gaseous CoH(cod), name: (1,5-cyclooctadiene)hydridocobalt / ωB97X-D3(BJ) (remark: a ground state's spin is unsure) / cobalt–hydrogen distance (centre to ligand) 1.608 Å / shortest distance from the central cobalt atom to a ligand carbon atom 2.074 Å / max. central atom-ligand distance d(Co-C) 2.453 Å / H-Co-cod angle 147 degrees